Formula; Case; Method; Remark; lg of the Mo(110)/fluorinated HfO2 uptake rate ratio at 150 °C; lg of the Mo(110)/fluorinated HfO2 uptake rate ratio at 250 °C; lg of the Mo(110)/fluorinated HfO2 uptake rate ratio at 350 °C
bare Mo(110) versus amorphous HfO2 with 6.7 F per nm²; initial uptake of Mo(CO)6 with no inhibitor, precursor at 10 Pa; transition-state theory on optB88-vdW//r2SCAN+rVV10 (no better than guessing on published processes); "r2SCAN+rVV10 missed its lab check on sticking probabilities; first steps on ideal surfaces, not a film's selectivity; one patch of a glass that a learned potential made; the slab has a lower form; this approach missed its lab check on selectivity; uptake on Mo(110) may be too high"; 10.6; 9.5; 8.7